formula; symmetry; theory; enthalpy of formation [eV/atom]
PdNiAu2Sn4; #164; PBEsol; -0.34